Simulation summary

Crystal  Case  Theory  Remark  Result
polar orthorhombic (Pca21) ZrO₂ with Tb on 6.25% of the cation sites and compensating vacancies on 1.56% of the O sites  stress-free, one quasi-random Zr30Tb2O63 cell, single domain, axis 1 the long one and 3 along the polarization as counted from fluorite  HSE06  not checked against measurements  piezoelectric coefficient e33 -0.89 C m⁻²; piezoelectric coefficient e31 -1.15 C m⁻²; piezoelectric coefficient e32 -1.48 C m⁻²; piezoelectric coefficient e15 -0.11 C m⁻²; piezoelectric coefficient e24 0.75 C m⁻²
o-ZrO₂ (Pca21) with Ce on 12.5% of cation sites in a clustered arrangement  stress-free, Zr28Ce4O64 cell, single domain, axis 1 the long one and 3 along the polarization as counted from fluorite  PBEsol  not checked against measurements  piezoelectric coefficient e33 -1.66 C m⁻²; piezoelectric coefficient e31 -1.24 C m⁻²; piezoelectric coefficient e32 -1.68 C m⁻²; piezoelectric coefficient e15 -0.14 C m⁻²; piezoelectric coefficient e24 0.77 C m⁻²
polar orthorhombic (Pca21) Hf0.5Zr0.5O2 with Yb on 18.8% of the cation sites and compensating vacancies on 4.69% of the O sites  stress-free, one quasi-random Hf13Zr13Yb6O61 cell, single domain, axis 1 the long one and 3 along the polarization as counted from fluorite  r2SCAN  not checked against measurements; the polar phase is strongly distorted  piezoelectric coefficient e33 -0.35 C m⁻²; piezoelectric coefficient e31 -0.06 C m⁻²; piezoelectric coefficient e32 -0.64 C m⁻²; piezoelectric coefficient e15 0.19 C m⁻²; piezoelectric coefficient e24 0.76 C m⁻²
polar orthorhombic (Pca21) HfO2 with Ti on 12.5% of the cation sites  (111) film at -2% biaxial strain, one quasi-random Hf28Ti4O64 cell, single domain, axis 1 the long one and 3 along the polarization as counted from fluorite  PBEsol  not checked against measurements  piezoelectric coefficient e33 -1.67 C m⁻²; piezoelectric coefficient e31 -1.60 C m⁻²; piezoelectric coefficient e32 -1.70 C m⁻²; piezoelectric coefficient e15 -0.26 C m⁻²; piezoelectric coefficient e24 0.86 C m⁻²
In and Y co-doped wurtzite AlN (16.7% and 16.7% of cation sites, respectively)  stress-free, one quasi-random Al32In8Y8N48 cell, single domain  LDA  not checked against measurements  piezoelectric coefficient e33 1.75 C m⁻²; piezoelectric coefficient e31 -0.70 C m⁻²; piezoelectric coefficient e15 -0.45 C m⁻²; piezoelectric stress constant e31,f of a clamped thin film -1.47 C m⁻²
polar orthorhombic (Pca21) ZrO2 with In on 6.25% of the cation sites and Ta on 6.25% of the cation sites  stress-free, one quasi-random Zr28In2Ta2O64 cell, single domain, axis 1 the long one and 3 along the polarization as counted from fluorite  PBEsol  not checked against measurements  piezoelectric coefficient e33 -1.59 C m⁻²; piezoelectric coefficient e31 -1.90 C m⁻²; piezoelectric coefficient e32 -1.76 C m⁻²; piezoelectric coefficient e15 -0.28 C m⁻²; piezoelectric coefficient e24 0.76 C m⁻²
Lu/Ta co-substituted Pca2₁ Hf₀.₅Zr₀.₅O₂ (Lu on 12.5% of cation sites, Ta on 12.5% of cation sites)  stress-free, one quasi-random Hf12Zr12Lu4Ta4O64 cell, single domain, axis 1 the long one and 3 along the polarization as counted from fluorite  r2SCAN  not checked against measurements  piezoelectric coefficient e33 -1.43 C m⁻²; piezoelectric coefficient e31 -2.21 C m⁻²; piezoelectric coefficient e32 -1.68 C m⁻²; piezoelectric coefficient e15 -0.36 C m⁻²; piezoelectric coefficient e24 0.69 C m⁻²
wurtzite-type Al₀.₆₇Sc₀.₃₃N with boron substituted on 16.7% of the cation sites  (0001) film at 0% biaxial strain, one quasi-random Al24Sc16B8N48 cell, single domain  r2SCAN  not checked against measurements  piezoelectric coefficient e33 2.38 C m⁻²; piezoelectric coefficient e31 -0.61 C m⁻²; piezoelectric coefficient e15 -0.15 C m⁻²; piezoelectric stress constant e31,f of a clamped thin film -2.01 C m⁻²
wurtzite-type Al₀.₇₅Sc₀.₂₅N with lanthanum substituted on 12.5% of the cation sites  stress-free, one quasi-random Al30Sc12La6N48 cell, single domain  r2SCAN  not checked against measurements  piezoelectric coefficient e33 2.14 C m⁻²; piezoelectric coefficient e31 -0.69 C m⁻²; piezoelectric coefficient e15 -0.43 C m⁻²; piezoelectric stress constant e31,f of a clamped thin film -1.80 C m⁻²
Al,Sc-codoped polar orthorhombic (Pca2_1) Hf₀.₅Zr₀.₅O₂ with Al on 6.25% and Sc on 6.25% of the cation sites and compensating vacancies on 3.12% of the O sites  stress-free, one quasi-random Hf14Zr14Al2Sc2O62 cell, single domain, axis 1 the long one and 3 along the polarization as counted from fluorite  r2SCAN  not checked against measurements; a more distorted form of the stress-free polar phase is lower  piezoelectric coefficient e33 -1.68 C m⁻²; piezoelectric coefficient e31 -1.79 C m⁻²; piezoelectric coefficient e32 -2.03 C m⁻²; piezoelectric coefficient e15 -0.32 C m⁻²; piezoelectric coefficient e24 0.95 C m⁻²
Pca21-phase HfO₂ with tin on 3.12% of its cation sites and charge-uncompensated vacancies on 3.12% of its O sites  stress-free, one quasi-random Hf31SnO62 cell, single domain, axis 1 the long one and 3 along the polarization as counted from fluorite  LDA  not checked against measurements  piezoelectric coefficient e33 -1.39 C m⁻²; piezoelectric coefficient e31 -1.34 C m⁻²; piezoelectric coefficient e32 -1.51 C m⁻²; piezoelectric coefficient e15 -0.18 C m⁻²; piezoelectric coefficient e24 0.63 C m⁻²
polar orthorhombic (Pca21) HfO₂ with Ba on 3.12% of the cation sites and compensating vacancies on 1.56% of the O sites  (111) film at -2% biaxial strain, one quasi-random Hf31BaO63 cell, single domain, axis 1 the long one and 3 along the polarization as counted from fluorite  r2SCAN+rVV10  not checked against measurements  piezoelectric coefficient e33 -1.92 C m⁻²; piezoelectric coefficient e31 -1.27 C m⁻²; piezoelectric coefficient e32 -1.78 C m⁻²; piezoelectric coefficient e15 -0.15 C m⁻²; piezoelectric coefficient e24 0.61 C m⁻²
polar orthorhombic (Pca21) Hf₀.₅Zr₀.₅O₂ with Tb on 12.5% of the cation sites and compensating vacancies on 3.12% of the O sites  stress-free, one quasi-random Hf14Zr14Tb4O62 cell, single domain, axis 1 the long one and 3 along the polarization as counted from fluorite  HSE06  not checked against measurements; functionals disagree widely  piezoelectric coefficient e33 -0.54 C m⁻²
polar orthorhombic (Pca21) Hf0.25Zr0.75O2 with Sc on 6.25% of the cation sites and compensating vacancies on 1.56% of the O sites  stress-free, one quasi-random Zr23Hf7Sc2O63 cell, single domain, axis 1 the long one and 3 along the polarization as counted from fluorite  r2SCAN  not checked against measurements  piezoelectric coefficient e33 -1.22 C m⁻²; piezoelectric coefficient e31 -1.62 C m⁻²; piezoelectric coefficient e32 -1.62 C m⁻²; piezoelectric coefficient e15 -0.25 C m⁻²; piezoelectric coefficient e24 0.68 C m⁻²
Ca and Si co-doped wurtzite AlN (16.7% and 16.7% of cation sites, respectively)  (0001) film at -3% biaxial strain, one quasi-random Al32Ca8Si8N48 cell, single domain  LDA  not checked against measurements; functionals disagree widely  piezoelectric coefficient e33 0.78 C m⁻²
Mg and Ti co-doped wurtzite GaN (4.17% and 4.17% of cation sites, respectively)  stress-free, one quasi-random Ga44Mg2Ti2N48 cell, single domain  PBEsol  not checked against measurements  piezoelectric coefficient e33 0.82 C m⁻²; piezoelectric coefficient e31 -0.42 C m⁻²; piezoelectric coefficient e15 -0.28 C m⁻²; piezoelectric stress constant e31,f of a clamped thin film -0.64 C m⁻²
wurtzite-type AlN with scandium substituted on 25% of the cation sites  (0001) film at +3% biaxial strain, one quasi-random Al36Sc12N48 cell, single domain  r2SCAN+rVV10  not checked against measurements  piezoelectric coefficient e33 3.21 C m⁻²; piezoelectric coefficient e31 -0.63 C m⁻²; piezoelectric coefficient e15 -0.08 C m⁻²; piezoelectric stress constant e31,f of a clamped thin film -2.93 C m⁻²
wurtzite GaN with Hf on 12.5% of the cation sites and compensating vacancies on 4.17% of the cation sites  stress-free, one quasi-random Ga40Hf6N48 cell, single domain  r2SCAN+rVV10  not checked against measurements  piezoelectric coefficient e33 1.44 C m⁻²; piezoelectric coefficient e31 -0.38 C m⁻²; piezoelectric coefficient e15 -0.26 C m⁻²; piezoelectric stress constant e31,f of a clamped thin film -0.89 C m⁻²
Y/Nb co-substituted Pca2₁ ZrO₂ (Y on 6.25% of cation sites, Nb on 6.25% of cation sites)  (001) film at 0% biaxial strain, one quasi-random Zr28Y2Nb2O64 cell, single domain, axis 1 the long one and 3 along the polarization as counted from fluorite  r2SCAN+rVV10  not checked against measurements  piezoelectric coefficient e33 -1.74 C m⁻²; piezoelectric coefficient e31 -1.87 C m⁻²; piezoelectric coefficient e32 -1.97 C m⁻²; piezoelectric coefficient e15 -0.27 C m⁻²; piezoelectric coefficient e24 0.79 C m⁻²
wurtzite-type GaN with lutetium substituted on 8.33% of the cation sites  (0001) film at +3% biaxial strain, one quasi-random Ga44Lu4N48 cell, single domain  LDA  not checked against measurements  piezoelectric coefficient e33 1.60 C m⁻²; piezoelectric coefficient e31 -0.27 C m⁻²; piezoelectric coefficient e15 -0.15 C m⁻²; piezoelectric stress constant e31,f of a clamped thin film -0.81 C m⁻²
wurtzite-type AlN with lutetium substituted on 33.3% of the cation sites  (0001) film at 0% biaxial strain, one quasi-random Al32Lu16N48 cell, single domain  r2SCAN+rVV10  not checked against measurements  piezoelectric coefficient e33 2.16 C m⁻²; piezoelectric coefficient e31 -0.74 C m⁻²; piezoelectric coefficient e15 -0.31 C m⁻²; piezoelectric stress constant e31,f of a clamped thin film -1.95 C m⁻²
wurtzite-type AlN with lutetium substituted on 33.3% of the cation sites  stress-free, one quasi-random Al32Lu16N48 cell, single domain  PBEsol  not checked against measurements  piezoelectric coefficient e33 2.25 C m⁻²; piezoelectric coefficient e31 -0.74 C m⁻²; piezoelectric coefficient e15 -0.31 C m⁻²; piezoelectric stress constant e31,f of a clamped thin film -2.09 C m⁻²
polar orthorhombic (Pca21) HfO₂ with Mn on 9.38% of the cation sites and compensating vacancies on 4.69% of the O sites  stress-free, one quasi-random Hf29Mn3O61 cell, single domain, axis 1 the long one and 3 along the polarization as counted from fluorite  r2SCAN+rVV10  not checked against measurements; the polar phase is strongly distorted  piezoelectric coefficient e33 0.73 C m⁻²; piezoelectric coefficient e31 1.33 C m⁻²; piezoelectric coefficient e32 -0.12 C m⁻²; piezoelectric coefficient e15 0.12 C m⁻²; piezoelectric coefficient e24 0.88 C m⁻²
La,Si-codoped polar orthorhombic (Pca2_1) HfO₂ with La on 6.25% and Si on 3.12% of the cation sites and compensating vacancies on 1.56% of the O sites  stress-free, one quasi-random Hf29La2SiO63 cell, single domain, axis 1 the long one and 3 along the polarization as counted from fluorite  r2SCAN+rVV10  not checked against measurements; a more distorted form of the stress-free polar phase is lower  piezoelectric coefficient e33 -1.22 C m⁻²; piezoelectric coefficient e31 -1.29 C m⁻²; piezoelectric coefficient e32 -1.19 C m⁻²; piezoelectric coefficient e15 -0.12 C m⁻²; piezoelectric coefficient e24 0.68 C m⁻²
Zn and Nb co-doped wurtzite GaN (8.33% and 4.17% of cation sites, respectively)  stress-free, one quasi-random Ga42Zn4Nb2N48 cell, single domain  r2SCAN+rVV10  not checked against measurements  piezoelectric coefficient e33 0.87 C m⁻²; piezoelectric coefficient e31 -0.42 C m⁻²; piezoelectric coefficient e15 -0.29 C m⁻²; piezoelectric stress constant e31,f of a clamped thin film -0.67 C m⁻²
O-deficient orthorhombic Pca2_1 Hf₀.₇₅Zr₀.₂₅O₂ with uncompensated vacancies on 4.69% of the O sites  stress-free, one quasi-random Hf24Zr8O61 cell, single domain, axis 1 the long one and 3 along the polarization as counted from fluorite  r2SCAN+rVV10  not checked against measurements  piezoelectric coefficient e33 -1.76 C m⁻²; piezoelectric coefficient e31 -1.32 C m⁻²; piezoelectric coefficient e32 -1.47 C m⁻²; piezoelectric coefficient e15 -0.18 C m⁻²; piezoelectric coefficient e24 0.63 C m⁻²
polar orthorhombic (Pca21) Hf0.5Zr0.5O2 with Sr on 3.12% of the cation sites and compensating vacancies on 1.56% of the O sites  (001) film at -2% biaxial strain, one quasi-random Zr16Hf15SrO63 cell, single domain, axis 1 the long one and 3 along the polarization as counted from fluorite  PBEsol  not checked against measurements  piezoelectric coefficient e33 -0.86 C m⁻²; piezoelectric coefficient e31 -0.68 C m⁻²; piezoelectric coefficient e32 -1.73 C m⁻²; piezoelectric coefficient e15 -0.03 C m⁻²; piezoelectric coefficient e24 0.77 C m⁻²
polar orthorhombic (Pca21) ZrO2 with Si on 6.25% of the cation sites  (001) film at -3% biaxial strain, one quasi-random Zr30Si2O64 cell, single domain, axis 1 the long one and 3 along the polarization as counted from fluorite  r2SCAN  not checked against measurements; functionals disagree widely  piezoelectric coefficient e33 0.32 C m⁻²
wurtzite-type AlN doped with titanium on 2.08% of the cation sites and carbon on 2.08% of the anion sites  stress-free, one quasi-random Al47TiCN47 cell, single domain  PBEsol  not checked against measurements  piezoelectric coefficient e33 1.62 C m⁻²; piezoelectric coefficient e31 -0.63 C m⁻²; piezoelectric coefficient e15 -0.32 C m⁻²; piezoelectric stress constant e31,f of a clamped thin film -1.14 C m⁻²
polar orthorhombic (Pca21) HfO₂ with Ce on 6.25% of the cation sites  (111) film at -2% biaxial strain, one quasi-random Hf30Ce2O64 cell, single domain, axis 1 the long one and 3 along the polarization as counted from fluorite  r2SCAN  not checked against measurements  piezoelectric coefficient e33 -1.58 C m⁻²; piezoelectric coefficient e31 -1.38 C m⁻²; piezoelectric coefficient e32 -1.48 C m⁻²; piezoelectric coefficient e15 -0.14 C m⁻²; piezoelectric coefficient e24 0.70 C m⁻²
polar orthorhombic (Pca21) ZrO2 with Lu on 6.25% of the cation sites and compensating vacancies on 1.56% of the O sites  (111) film at 0% biaxial strain, one quasi-random Zr30Lu2O63 cell, single domain, axis 1 the long one and 3 along the polarization as counted from fluorite  r2SCAN  not checked against measurements  piezoelectric coefficient e33 -1.17 C m⁻²; piezoelectric coefficient e31 -1.48 C m⁻²; piezoelectric coefficient e32 -1.66 C m⁻²; piezoelectric coefficient e15 -0.22 C m⁻²; piezoelectric coefficient e24 0.72 C m⁻²
wurtzite Al₀.₇₅Sc₀.₂₅N doped with Ti (18.8% of cation sites), charge-compensated by cation vacancies (6.25% of cation sites)  stress-free, one quasi-random Al24Sc12Ti9N48 cell, single domain  r2SCAN  not checked against measurements  piezoelectric coefficient e33 3.34 C m⁻²; piezoelectric coefficient e31 -0.45 C m⁻²; piezoelectric coefficient e15 -0.10 C m⁻²; piezoelectric stress constant e31,f of a clamped thin film -3.54 C m⁻²